DFT results

| Crystal | System | Method | Length of the newly formed W–N bond in the product [angstrom] | Length of the newly formed H–O bond in the product [angstrom] |
|---|---|---|---|---|
| (101)-oriented alpha-cristobalite SiO2 with a silanol number of 4.9 OH/nm2 (all single silanols) | reaction O-WF5* + MeNH2 → O-WF4(NHMe)* + HF (co-reactant's ligand exchange; following O-H* + WF6 → O-WF5* + HF; the grafted W is bonded to one O of the surface), 1.63 nm² supercell | r²SCAN+rVV10 | 1.92 | 0.97 |